Relaxed structures from a DFT study of Ge on Si's site at the perfect 60° dislocation in Si (Fd-3m)

They can include metastable forms and reference structures, such as a clean host or a free molecule. Learned potentials proposed many of the starting structures, and made any amorphous part.

The defect in the dipole's cell (GeSi575), relaxed in r2SCAN:
576
Lattice="18.2425 -18.9558 -1.0481 21.6862 18.9558 0.6063 0 0 15.3992" pbc="T T T"
Si 23.821 -0.402 -0.182
Si 25.96 0.444 -0.193
Si 17.626 -2.762 -0.061
Si 19.821 -16.202 0.008
Si 22.107 -15.403 0.021
Si 20.048 -6.723 0.05
Si 22.259 -5.926 0.048
Si 15.477 -3.598 0.006
Si 22.103 -3.561 -0.034
Si 24.31 -2.739 -0.015
Si 15.484 -15.43 0.065
Si 15.637 -13.079 0.133
Si 22.272 -13.035 0.07
Si 24.546 -12.273 0.111
Si 17.842 -12.25 0.087
Si 17.889 -9.891 0.105
Si 24.591 -9.878 0.108
Si 20.1 -9.086 0.081
Si 13.499 -6.832 0.144
Si 26.837 -6.654 0.121
Si 15.641 -5.95 0.086
Si 29.053 -3.318 0.136
Si 11.299 -3.179 0.142
Si 13.54 -9.15 0.174
Si 26.847 -9.079 0.167
Si 29.088 -5.765 0.184
Si 11.34 -9.88 0.341
Si 10.893 -0.931 0.33
Ge 31.526 -2.634 0.351
Si 32.237 -0.284 0.445
Si 9.127 -6.142 0.481
Si 38.794 -0.426 0.51
Si 34.513 0.406 0.515
Si 6.912 -6.783 0.603
Si 9.144 -3.857 0.586
Si 34.951 2.739 0.727
Si 4.99 -2.747 0.755
Si 30.792 3.845 0.896
Si 33.024 6.77 0.878
Si 5.435 -0.411 0.967
Si 7.71 0.309 1.037
Si 1.145 0.411 0.972
Si 30.809 6.13 1.001
Si 8.4 2.619 1.132
Si 28.596 9.868 1.14
Si 29.045 0.915 1.151
Si 28.638 3.164 1.339
Si 10.842 3.289 1.341
Si 10.841 5.743 1.296
Si 26.437 6.819 1.337
Si 13.087 9.06 1.314
Si 26.397 9.137 1.308
Si 24.302 13.067 1.348
Si 17.677 5.91 1.432
Si 24.296 5.936 1.395
Si 13.094 6.634 1.359
Si 19.889 6.708 1.431
Si 19.837 9.071 1.4
Si 15.343 9.861 1.373
Si 22.048 9.876 1.376
Si 22.096 12.236 1.394
Si 15.391 12.256 1.37
Si 17.665 13.019 1.411
Si 24.457 15.419 1.417
Si 15.623 2.724 1.495
Si 22.31 2.747 1.542
Si 17.831 3.545 1.515
Si 24.459 3.583 1.475
Si 17.83 15.387 1.46
Si 20.117 16.187 1.474
Si 13.976 -0.458 1.674
Si 20.539 -0.414 1.727
Si 16.114 0.387 1.663
Si 22.715 0.405 1.735
Si 27.183 -0.292 1.755
Si 18.757 -15.4 1.945
Si 18.755 -3.569 1.88
Si 25.535 -3.499 1.945
Si 14.376 -2.808 1.926
Si 20.939 -2.761 1.869
Si 16.52 -16.238 1.968
Si 18.928 -13.039 2.001
Si 21.167 -12.239 1.996
Si 21.218 -9.871 2.006
Si 16.795 -9.098 2.036
Si 23.456 -9.082 2.022
Si 16.737 -6.745 2.012
Si 23.418 -6.702 1.985
Si 18.921 -5.929 1.967
Si 25.652 -5.885 2.022
Si 12.364 -3.907 2.046
Si 27.772 -2.608 2.004
Si 14.576 -12.261 2.067
Si 14.611 -9.925 2.095
Si 27.974 -9.922 2.111
Si 30.228 -6.619 2.135
Si 12.435 -6.189 2.122
Si 32.522 -5.887 2.248
Si 10.236 -9.162 2.305
Si 32.655 -3.506 2.311
Si 31.168 0.723 2.271
Si 10.229 -6.862 2.366
Si 34.993 -2.763 2.35
Si 35.502 -0.43 2.437
Si 8.125 -2.951 2.546
Si 37.771 0.38 2.455
Si 5.864 -5.963 2.551
Si 5.938 -3.636 2.648
Si 33.955 3.616 2.67
Si 10.846 -0.898 2.775
Si 31.749 2.945 2.765
Si 34.055 5.946 2.774
Si 2.189 -0.399 2.897
Si 4.478 0.405 2.936
Si 8.568 -0.67 2.958
Si 4.952 2.742 2.994
Si 29.716 6.83 2.976
Si 29.697 9.132 3.036
Si 7.299 3.464 3.059
Si 7.419 5.855 3.092
Si 27.55 6.049 3.243
Si 9.708 6.598 3.197
Si 11.962 9.902 3.22
Si 25.308 9.936 3.226
Si 12.15 2.624 3.322
Si 14.286 5.876 3.305
Si 16.521 6.69 3.344
Si 23.191 6.727 3.319
Si 16.482 9.07 3.308
Si 23.137 9.082 3.294
Si 18.721 9.858 3.325
Si 18.773 12.226 3.334
Si 25.344 12.262 3.259
Si 21.014 13.028 3.33
Si 25.558 2.798 3.417
Si 14.397 3.493 3.384
Si 21.176 3.557 3.447
Si 27.645 3.724 3.371
Si 21.007 5.916 3.363
Si 21.19 15.388 3.388
Si 23.433 16.219 3.371
Si 12.69 0.305 3.502
Si 18.993 2.747 3.462
Si 17.222 -0.424 3.63
Si 19.385 0.4 3.623
Si 23.926 -0.39 3.683
Si 26.092 0.489 3.684
Si 22.106 -3.555 3.816
Si 17.634 -2.768 3.795
Si 24.32 -2.739 3.84
Si 19.821 -16.198 3.859
Si 15.465 -15.432 3.901
Si 22.104 -15.395 3.87
Si 22.271 -13.029 3.919
Si 17.84 -12.252 3.935
Si 20.1 -9.086 3.929
Si 20.049 -6.72 3.897
Si 15.64 -5.957 3.941
Si 22.262 -5.923 3.897
Si 15.488 -3.602 3.851
Si 11.221 -2.999 3.856
Si 15.629 -13.077 3.972
Si 24.545 -12.267 3.958
Si 17.888 -9.891 3.954
Si 24.592 -9.875 3.956
Si 26.848 -9.076 4.015
Si 13.512 -6.872 4.049
Si 26.838 -6.651 3.97
Si 29.088 -5.763 4.031
Si 29.079 -3.313 3.979
Si 13.543 -9.182 4.053
Si 11.337 -9.904 4.197
Si 31.505 -2.64 4.195
Si 32.06 -0.302 4.206
Si 9.136 -6.096 4.319
Si 34.404 0.41 4.324
Si 6.922 -6.756 4.445
Si 9.136 -3.798 4.41
Si 38.807 -0.431 4.366
Si 5.015 -2.748 4.621
Si 34.923 2.735 4.56
Si 33.014 6.744 4.737
Si 1.134 0.417 4.817
Si 30.8 3.789 4.774
Si 5.535 -0.423 4.858
Si 30.8 6.087 4.864
Si 7.88 0.289 4.975
Si 8.433 2.625 4.993
Si 28.599 9.892 4.984
Si 10.848 5.747 5.15
Si 26.425 6.858 5.132
Si 26.394 9.169 5.128
Si 10.857 3.297 5.2
Si 24.297 5.943 5.239
Si 13.098 6.635 5.21
Si 13.089 9.06 5.165
Si 15.346 9.855 5.227
Si 22.049 9.876 5.227
Si 15.394 12.246 5.226
Si 22.098 12.237 5.246
Si 24.308 13.063 5.21
Si 15.612 2.724 5.342
Si 28.716 2.986 5.325
Si 24.449 3.588 5.329
Si 17.674 5.907 5.284
Si 19.887 6.705 5.284
Si 19.837 9.07 5.252
Si 17.667 13.014 5.263
Si 17.84 15.38 5.314
Si 24.473 15.418 5.281
Si 20.121 16.183 5.324
Si 22.302 2.753 5.385
Si 17.827 3.539 5.365
Si 13.844 -0.503 5.497
Si 16.01 0.376 5.498
Si 20.551 -0.415 5.557
Si 22.714 0.41 5.55
Si 18.76 -3.572 5.734
Si 20.942 -2.762 5.72
Si 27.247 -0.319 5.678
Si 16.505 -16.234 5.811
Si 18.749 -15.403 5.793
Si 21.164 -12.242 5.847
Si 23.415 -6.706 5.836
Si 18.929 -5.931 5.818
Si 12.292 -3.738 5.809
Si 25.54 -3.508 5.796
Si 14.378 -2.812 5.763
Si 18.924 -13.042 5.851
Si 14.593 -12.276 5.922
Si 21.216 -9.873 5.856
Si 16.8 -9.096 5.887
Si 23.455 -9.086 5.873
Si 16.746 -6.742 5.862
Si 12.387 -6.063 5.938
Si 25.65 -5.891 5.875
Si 27.787 -2.638 5.858
Si 14.628 -9.95 5.955
Si 27.975 -9.917 5.96
Si 30.229 -6.613 5.984
Si 10.239 -9.144 6.145
Si 32.518 -5.871 6.088
Si 32.639 -3.479 6.125
Si 10.221 -6.842 6.205
Si 34.987 -2.756 6.188
Si 35.461 -0.419 6.246
Si 31.37 0.656 6.222
Si 37.75 0.384 6.284
Si 5.882 -5.958 6.407
Si 8.186 -2.951 6.42
Si 29.092 0.885 6.405
Si 5.983 -3.628 6.511
Si 33.999 3.623 6.534
Si 31.812 2.938 6.635
Si 34.072 5.95 6.63
Si 2.17 -0.394 6.728
Si 4.439 0.417 6.746
Si 4.952 2.748 6.835
Si 29.706 6.851 6.816
Si 8.77 -0.727 6.916
Si 7.299 3.479 6.9
Si 7.418 5.866 6.938
Si 29.7 9.151 6.877
Si 9.708 6.605 7.045
Si 27.573 3.893 7.135
Si 27.502 6.176 7.059
Si 23.142 9.084 7.145
Si 11.963 9.907 7.07
Si 25.326 9.911 7.086
Si 25.362 12.248 7.114
Si 12.152 2.592 7.18
Si 14.393 3.482 7.237
Si 14.283 5.868 7.158
Si 21.015 5.914 7.213
Si 16.518 6.683 7.196
Si 23.199 6.73 7.169
Si 16.481 9.063 7.16
Si 18.719 9.855 7.176
Si 18.771 12.223 7.185
Si 21.01 13.024 7.18
Si 21.184 15.385 7.238
Si 23.42 16.224 7.214
Si 18.997 2.746 7.311
Si 25.561 2.794 7.255
Si 21.181 3.554 7.301
Si 17.221 -0.42 7.446
Si 12.753 0.278 7.425
Si 23.822 -0.402 7.518
Si 19.397 0.399 7.453
Si 25.961 0.443 7.506
Si 17.626 -2.762 7.638
Si 19.821 -16.201 7.707
Si 22.107 -15.403 7.721
Si 20.048 -6.723 7.75
Si 22.259 -5.926 7.748
Si 15.477 -3.598 7.706
Si 22.105 -3.56 7.665
Si 24.314 -2.739 7.685
Si 15.48 -15.433 7.764
Si 15.635 -13.082 7.833
Si 22.273 -13.034 7.77
Si 17.841 -12.251 7.787
Si 24.547 -12.271 7.81
Si 17.889 -9.891 7.805
Si 24.593 -9.876 7.807
Si 20.1 -9.086 7.781
Si 13.499 -6.833 7.844
Si 26.842 -6.649 7.821
Si 15.641 -5.951 7.786
Si 29.095 -3.304 7.839
Si 11.298 -3.179 7.842
Si 13.539 -9.151 7.873
Si 26.85 -9.075 7.866
Si 29.096 -5.758 7.885
Si 11.34 -9.88 8.041
Si 31.538 -2.633 8.049
Si 10.893 -0.931 8.03
Si 32.228 -0.323 8.144
Si 9.127 -6.142 8.181
Si 38.794 -0.426 8.209
Si 34.503 0.397 8.214
Si 6.912 -6.782 8.303
Si 9.143 -3.856 8.286
Si 34.947 2.733 8.427
Si 4.992 -2.747 8.454
Si 30.793 3.843 8.595
Si 33.024 6.77 8.578
Si 5.435 -0.411 8.667
Si 7.71 0.31 8.737
Si 1.145 0.412 8.671
Si 30.809 6.129 8.7
Si 8.4 2.619 8.832
Si 28.596 9.869 8.84
Si 29.045 0.917 8.85
Si 28.638 3.165 9.039
Si 10.842 3.289 9.041
Si 10.841 5.743 8.995
Si 26.437 6.819 9.037
Si 13.087 9.06 9.013
Si 26.397 9.137 9.007
Si 24.302 13.067 9.048
Si 17.678 5.909 9.132
Si 24.296 5.936 9.095
Si 13.094 6.633 9.059
Si 19.889 6.707 9.131
Si 19.837 9.07 9.1
Si 15.344 9.86 9.073
Si 22.048 9.876 9.075
Si 22.097 12.235 9.094
Si 15.39 12.255 9.07
Si 17.665 13.019 9.111
Si 24.459 15.419 9.116
Si 15.623 2.724 9.195
Si 22.31 2.747 9.242
Si 17.831 3.544 9.215
Si 24.459 3.583 9.174
Si 17.832 15.388 9.16
Si 20.118 16.187 9.173
Si 13.976 -0.458 9.374
Si 20.539 -0.414 9.426
Si 16.114 0.387 9.362
Si 22.715 0.405 9.434
Si 27.184 -0.293 9.455
Si 18.756 -15.4 9.644
Si 18.755 -3.569 9.579
Si 25.543 -3.498 9.642
Si 14.376 -2.808 9.626
Si 20.938 -2.762 9.567
Si 16.52 -16.238 9.668
Si 18.928 -13.039 9.701
Si 21.167 -12.238 9.695
Si 21.219 -9.871 9.705
Si 16.794 -9.098 9.735
Si 23.457 -9.081 9.722
Si 16.737 -6.745 9.711
Si 23.419 -6.701 9.684
Si 18.921 -5.929 9.666
Si 25.653 -5.883 9.722
Si 12.364 -3.907 9.746
Si 27.785 -2.607 9.699
Si 14.575 -12.262 9.766
Si 14.611 -9.925 9.794
Si 27.974 -9.922 9.81
Si 30.229 -6.62 9.834
Si 12.435 -6.189 9.822
Si 32.519 -5.881 9.942
Si 10.236 -9.162 10.004
Si 32.639 -3.494 9.977
Si 34.988 -2.762 10.045
Si 31.168 0.713 9.965
Si 10.229 -6.862 10.066
Si 35.5 -0.431 10.134
Si 8.125 -2.951 10.246
Si 37.77 0.38 10.153
Si 5.864 -5.963 10.251
Si 5.938 -3.636 10.348
Si 33.954 3.615 10.369
Si 10.846 -0.898 10.475
Si 31.75 2.938 10.461
Si 34.055 5.945 10.474
Si 2.189 -0.399 10.596
Si 4.478 0.405 10.635
Si 8.568 -0.67 10.658
Si 4.952 2.742 10.693
Si 29.715 6.831 10.674
Si 29.697 9.133 10.735
Si 7.299 3.464 10.759
Si 7.42 5.856 10.792
Si 27.55 6.05 10.942
Si 9.708 6.598 10.896
Si 11.962 9.902 10.92
Si 25.308 9.936 10.926
Si 12.15 2.624 11.021
Si 14.287 5.875 11.005
Si 16.522 6.688 11.043
Si 23.191 6.727 11.018
Si 16.483 9.068 11.006
Si 23.137 9.081 10.994
Si 18.722 9.857 11.024
Si 18.774 12.226 11.033
Si 25.344 12.262 10.959
Si 21.014 13.027 11.029
Si 25.558 2.798 11.117
Si 14.397 3.493 11.084
Si 21.176 3.557 11.147
Si 27.645 3.725 11.071
Si 21.007 5.915 11.062
Si 21.192 15.388 11.086
Si 23.435 16.219 11.07
Si 12.69 0.305 11.202
Si 18.993 2.746 11.161
Si 17.222 -0.425 11.33
Si 19.385 0.399 11.322
Si 23.925 -0.39 11.382
Si 26.092 0.489 11.383
Si 22.106 -3.555 11.513
Si 17.634 -2.768 11.495
Si 24.32 -2.739 11.535
Si 19.821 -16.198 11.558
Si 15.465 -15.432 11.6
Si 22.104 -15.395 11.569
Si 22.271 -13.029 11.618
Si 17.84 -12.252 11.634
Si 20.1 -9.086 11.628
Si 20.049 -6.721 11.596
Si 15.64 -5.957 11.641
Si 22.262 -5.923 11.595
Si 15.488 -3.602 11.551
Si 11.221 -2.999 11.556
Si 15.629 -13.077 11.671
Si 24.545 -12.267 11.657
Si 17.888 -9.891 11.653
Si 24.592 -9.875 11.655
Si 26.848 -9.076 11.715
Si 13.512 -6.872 11.748
Si 26.838 -6.651 11.669
Si 29.089 -5.763 11.729
Si 29.079 -3.313 11.68
Si 13.543 -9.183 11.753
Si 11.337 -9.904 11.896
Si 31.506 -2.639 11.881
Si 32.06 -0.302 11.906
Si 9.136 -6.097 12.018
Si 34.404 0.41 12.023
Si 6.922 -6.756 12.145
Si 9.136 -3.798 12.11
Si 38.806 -0.432 12.064
Si 5.015 -2.748 12.321
Si 34.923 2.735 12.26
Si 33.014 6.743 12.436
Si 1.134 0.417 12.515
Si 30.799 3.789 12.468
Si 5.535 -0.423 12.557
Si 30.799 6.087 12.561
Si 7.88 0.289 12.675
Si 8.433 2.625 12.693
Si 28.599 9.892 12.684
Si 10.848 5.747 12.849
Si 26.425 6.859 12.832
Si 26.394 9.169 12.828
Si 10.857 3.297 12.899
Si 24.297 5.943 12.939
Si 13.098 6.635 12.91
Si 13.089 9.06 12.864
Si 15.346 9.855 12.922
Si 22.049 9.876 12.927
Si 15.394 12.247 12.919
Si 22.098 12.237 12.946
Si 24.308 13.063 12.909
Si 15.612 2.724 13.042
Si 28.716 2.985 13.025
Si 24.448 3.588 13.029
Si 17.674 5.907 12.984
Si 19.887 6.705 12.984
Si 19.837 9.07 12.951
Si 17.667 13.014 12.96
Si 17.839 15.38 13.008
Si 24.473 15.418 12.98
Si 20.12 16.183 13.02
Si 22.302 2.753 13.085
Si 17.827 3.539 13.065
Si 13.844 -0.503 13.197
Si 16.01 0.376 13.197
Si 22.714 0.41 13.25
Si 20.551 -0.415 13.257
Si 18.76 -3.572 13.433
Si 20.942 -2.762 13.418
Si 27.246 -0.319 13.377
Si 16.505 -16.234 13.51
Si 18.749 -15.403 13.493
Si 21.164 -12.242 13.547
Si 23.414 -6.707 13.535
Si 18.929 -5.93 13.517
Si 12.292 -3.739 13.509
Si 25.531 -3.51 13.492
Si 14.378 -2.812 13.463
Si 18.923 -13.043 13.55
Si 14.594 -12.275 13.622
Si 21.215 -9.874 13.555
Si 16.8 -9.096 13.586
Si 23.454 -9.087 13.572
Si 16.746 -6.741 13.562
Si 12.387 -6.064 13.638
Si 25.648 -5.893 13.574
Si 27.774 -2.64 13.552
Si 14.629 -9.949 13.654
Si 27.974 -9.917 13.659
Si 30.228 -6.613 13.682
Si 10.239 -9.145 13.844
Si 32.52 -5.877 13.783
Si 32.653 -3.491 13.794
Si 10.221 -6.842 13.905
Si 34.991 -2.758 13.883
Si 35.462 -0.419 13.944
Si 31.371 0.666 13.919
Si 37.751 0.384 13.983
Si 5.882 -5.958 14.107
Si 8.186 -2.951 14.12
Si 29.092 0.883 14.105
Si 5.982 -3.628 14.212
Si 34 3.625 14.233
Si 31.812 2.946 14.332
Si 34.073 5.952 14.329
Si 2.169 -0.394 14.427
Si 4.438 0.417 14.446
Si 4.951 2.748 14.535
Si 29.707 6.85 14.515
Si 8.77 -0.727 14.615
Si 7.299 3.479 14.599
Si 7.418 5.866 14.637
Si 29.7 9.15 14.576
Si 9.708 6.604 14.745
Si 27.573 3.893 14.834
Si 27.502 6.175 14.759
Si 23.142 9.084 14.845
Si 11.963 9.906 14.769
Si 25.326 9.911 14.786
Si 25.362 12.248 14.814
Si 12.152 2.592 14.88
Si 14.393 3.483 14.937
Si 14.283 5.868 14.857
Si 21.015 5.914 14.913
Si 16.517 6.685 14.895
Si 23.199 6.73 14.869
Si 16.48 9.065 14.858
Si 18.718 9.855 14.875
Si 18.77 12.223 14.884
Si 21.009 13.025 14.879
Si 21.182 15.385 14.936
Si 23.418 16.224 14.913
Si 18.997 2.746 15.011
Si 25.56 2.794 14.954
Si 21.181 3.554 15
Si 17.221 -0.42 15.145
Si 12.753 0.278 15.125
Si 19.397 0.399 15.153
